ordered ScSbS1.5Te1.5 [Cm, no. 8]
functional: LDA
formation energy: -0.85 eV/atom

BaPb3 [R-3m], -2% uniaxial strain along [0001]
functional: PBE+D3(BJ)
density of states within about 0.4 eV of the Fermi level: 0.478 states/eV per atom
energy relative to the unstrained cell: 2.455 meV/atom
uniaxial stress, positive in tension: -1.170 GPa